Calculations on Al₅Co₂Ti₄ in P2/m, monoclinic with MACE-MPA-0 (machine-learned potential) yield a bulk modulus of 122 GPa. With DFT (r2SCAN), we obtain for ordered SrCaSi₀.₅Ge₀.₅ in Imma, orthorhombic a bulk modulus of 34 GPa. With DFT (PBEsol), we obtain for CuAuPt₄ in P4/mmm, tetragonal a bulk modulus of 244 GPa. Calculations on Ni₄Pt₄FeMn₂ in Immm, orthorhombic with SevenNet-0 (machine-learned potential) (remark: doubtful: it relaxed to a cell whose proportions differ from the given one's by over 8%) yield a bulk modulus of 163 GPa. Calculations on RhMnHf₂ in P4/mmm, tetragonal with DFT (PBEsol) yield a bulk modulus of 192 GPa. With PET-MAD-S 1.6 (machine-learned potential), we obtain for In₂Pd₇Ba₃ in C2/m, monoclinic a bulk modulus of 75 GPa. With DFT (PBEsol), we obtain for AgCa₂ in I4/mcm, tetragonal a bulk modulus of 32 GPa. With DFT (PBEsol), we obtain for AlCu₆Y₂ in P3̄m1, trigonal a bulk modulus of 108 GPa. With PET-OMAD-S (machine-learned potential), we obtain for Sn₃In₅Au₄Pd₂ in P1, triclinic a bulk modulus of 66 GPa. Calculations on Pt₆Y₂Si in R3̄m, rhombohedral with DFT (PBEsol) yield a bulk modulus of 191 GPa. Calculations on Sr2Pd4AuGa3 in P-4m2 with DFT (PBEsol) yield a bulk modulus of 90 GPa. With DFT (PBEsol), we obtain for Sc₂YN₃ in P2₁/m, monoclinic a bulk modulus of 193 GPa.